Compound & Symmetry & Case & Theory & Remark & Result & experiment \\
\hline
(11$\bar{2}$0) Ti$_3$TaC$_2$N$_2$ surface & R$\bar{3}$m & 6.1 Å thick & rev-vdW-DF2 & - & DOS within ~0.2 eV of E$_F$ 0.502 states/eV per atom & - \\
HfWRuC & P$\bar{6}$m2 & neutral V$_\text{W}$, periodic cell with 32 atoms & DFT-HSE06 & - & DOS within ~0.4 eV of E$_F$ 0.449 states/eV per atom & - \\
HfZrO4 & I41md & Bi substituting for Hf, 1 in 4 & SCAN+rVV10 & - & calculated maximum gap around the Fermi energy 3.156 eV; calculated HOMO-LUMO energy gap ΔE$_{HL}$ 0.416 eV & - \\
CaB$_2$N$_3$H$_{13}$ & P2$_1$/c & C$_\text{N}$ (site 3 of 3), substituted fraction x = 1/12 & PBEsol+D3(BJ) & - & total spin moment per cell 0.999 μ_B; maximum local spin moment 0.433 μ_B & - \\
(001) CrB-type MnB surface & - & 17.6 Å thick & HSEsol & - & calculated E$_g$ 0.00 eV & bulk MnB (Pnma): band gap = 0 eV (a metal, no gap) \\
IrCo$_8$ & I4/mmm & - & DFT-PBEsol & - & volume per atom 10.9 Å^3/atom & - \\
Mg2Rh & I4/mmm & (110) surface, 6.7 Å film & WC & - & DOS within ~0.2 eV of E$_F$ 0.500 states/eV per atom & - \\
Ba2Zn & I4/mcm & (101) surface, 8.2 Å film & optPBE-vdW & doubtful: it includes the strain energy of another functional's geometry & specific surface energy 0.43 J/m² & - \\